Simulation summary

1. short-circuited Ru(0001)/wurtzite AlN(0001)/Ru(0001) capacitor, 8 cation planes thick, hcp Ru strained to fit the film, abrupt single-domain model, with 1/3 N removed for each outermost cation at its top interface, polarized away from the top interface, planes counted from the interface that the polarization points away from: r2SCAN+rVV10 (remark: not checked against measurements) out-of-plane component of the cation–anion relative polar displacement for cation layer 8 0.64 Å